Computed values

* PbFeO3 in Pm-3m: r2SCAN crystal density 8.961 g cm⁻³, nearest-neighbor distance averaged over all atoms 2.091 Å, lattice parameter along the a axis 3.863 Å, average Pb-site bond length (12 nearest neighbors) 2.731 Å
* B7NP6 in R3: r2SCAN crystal density 3.043 g cm⁻³, nearest-neighbor distance averaged over all atoms 1.828 Å, lattice parameter along the a axis 8.254 Å, unit-cell edge length c 7.645 Å, average P-site bond length (4 nearest neighbors) 1.961 Å
* Hf2TiS3Se3 in R3: r2SCAN+rVV10 crystal density 5.979 g cm⁻³, nearest-neighbor distance averaged over all atoms 2.510 Å, lattice parameter along the a axis 6.278 Å, unit-cell edge length c 18.01 Å, average Hf-site bond length (6 nearest neighbors) 2.594 Å
* ScRu2RhB2 in Cmmm: r2SCAN crystal density 8.198 g cm⁻³, nearest-neighbor distance averaged over all atoms 2.284 Å, lattice parameter along the a axis 5.498 Å, lattice parameter b 9.247 Å, unit-cell edge length c 2.961 Å, average Sc-site bond length (20 nearest neighbors) 3.087 Å
* MgMoSe4 in P2/c: r2SCAN crystal density 5.112 g cm⁻³, nearest-neighbor distance averaged over all atoms 2.457 Å, lattice parameter along the a axis 5.882 Å, lattice parameter b 7.655 Å, unit-cell edge length c 6.293 Å, β (conventional cell) 90.13 °
* Al2Si2O7 in C2/m: HSE06 crystal density 3.448 g cm⁻³, nearest-neighbor distance averaged over all atoms 1.666 Å, lattice parameter along the a axis 5.939 Å, lattice parameter b 8.000 Å, unit-cell edge length c 4.626 Å, β (conventional cell) 103.2 ° [experimental value: Al2Si2O7 (metakaolinite): density = 2.6 g/cm³ (298 K)]
* Cu3Ga in I4/mmm: r2SCAN crystal density 8.903 g cm⁻³, nearest-neighbor distance averaged over all atoms 2.576 Å, lattice parameter along the a axis 3.658 Å, unit-cell edge length c 7.257 Å, average Ga-site bond length (12 nearest neighbors) 2.580 Å
* MoAu2 in C2/c: PBEsol crystal density 16.69 g cm⁻³, nearest-neighbor distance averaged over all atoms 2.780 Å, lattice parameter along the a axis 8.447 Å, lattice parameter b 4.934 Å, unit-cell edge length c 5.286 Å, β (conventional cell) 117.8 °
* TlCdRhI6 in P312: HSE06 crystal density 5.405 g cm⁻³, nearest-neighbor distance averaged over all atoms 2.809 Å, lattice parameter along the a axis 7.399 Å, unit-cell edge length c 7.654 Å, average I-site bond length (2 nearest neighbors) 2.833 Å
* NaCl2F in P4/mmm: r2SCAN crystal density 2.314 g cm⁻³, nearest-neighbor distance averaged over all atoms 2.216 Å, lattice parameter along the a axis 3.394 Å, unit-cell edge length c 7.032 Å, average Na-site bond length (4 nearest neighbors) 2.400 Å
* CsRbLi2Te2 in P4mm: r2SCAN crystal density 3.933 g cm⁻³, nearest-neighbor distance averaged over all atoms 3.173 Å, lattice parameter along the a axis 5.011 Å, unit-cell edge length c 8.196 Å, average Te-site bond length (4 nearest neighbors) 2.904 Å
* Li2SnI6 in R-3: HSE06+D3 crystal density 4.671 g cm⁻³, nearest-neighbor distance averaged over all atoms 2.886 Å, lattice parameter along the a axis 7.243 Å, unit-cell edge length c 20.98 Å, average Sn-site bond length (6 nearest neighbors) 2.866 Å
* Pb2CuO2F2 in I4/mmm: r2SCAN crystal density 8.916 g cm⁻³, nearest-neighbor distance averaged over all atoms 2.267 Å, lattice parameter along the a axis 3.849 Å, unit-cell edge length c 13.78 Å, average Pb-site bond length (9 nearest neighbors) 2.703 Å
* AgTl2TaO4 in Cm: HSE06 crystal density 7.997 g cm⁻³, nearest-neighbor distance averaged over all atoms 2.075 Å, lattice parameter along the a axis 10.36 Å, lattice parameter b 6.261 Å, unit-cell edge length c 5.771 Å, β (conventional cell) 122.3 °
* double perovskite Sr2AlTaO6 in Fm-3m: r2SCAN crystal density 6.740 g cm⁻³, nearest-neighbor distance averaged over all atoms 2.088 Å, lattice parameter along the a axis 7.787 Å, average Sr-site bond length (12 nearest neighbors) 2.753 Å [experimental value: a = 7.791 Å (double perovskite)]
* Y2HfAs3 in P-3m1: r2SCAN crystal density 7.075 g cm⁻³, nearest-neighbor distance averaged over all atoms 2.807 Å, lattice parameter along the a axis 3.997 Å, unit-cell edge length c 9.855 Å, average As-site bond length (6 nearest neighbors) 2.834 Å